{"formula": "HfZr2Pt4Bi4", "sg": "C2", "xc": "hybrid DFT (HSE06)", "remark": "doubtful: it includes the strain energy of another functional's geometry", "energy difference ΔE with respect to the I-42m ordered configuration [meV per atom]": 3.005}